First-principles data

HSE06 run on Al3GaGeAs2Se in Cm finished: ΔEf = -0.50 eV per atom
PET-MAD-S 1.6 (machine-learned potential) run on MoNb6Pd in I4/mmm finished: min. optical phonon freq. at Γ (imag. as negative) = 116.0 cm^-1
PET-OMat-S (machine-learned potential) run on Ta4RuCo in I422 finished: ΔEf = -0.16 eV per atom
PET-OMAD-S (machine-learned potential) run on Sc2NiPtSb2 in P-4m2 finished: average volume per atom = 19.7 Å³/atom
PET-MAD-S 1.6+D3(BJ) (machine-learned potential) run on CdSnPAs in I2_12_12_1 finished: average volume per atom = 26.4 Å³/atom
PET-MAD-S 1.6 (machine-learned potential) run on ordered Hf0.5Ti0.5Nb4 in Cmmm, under biaxial strain of +1.5% in the (010) plane finished: average volume per atom = 18.7 Å³/atom
PBEsol run on Ti4Co3Cu in Pmmm finished: min. optical phonon freq. at Γ (imag. as negative) = -42.22 cm^-1
PBEsol run on LiCu2Ge in Fm-3m finished: near-Fermi-level density of states (DOS, window half-width ≈ 0.2 eV) = 0.230 states/eV per atom, average vF = 10.84 10⁵ m/s, Voigt–Reuss–Hill shear modulus = 45.90 GPa, E_VRH = 120.0 GPa, C11 = 125.3 GPa, C12 = 93.36 GPa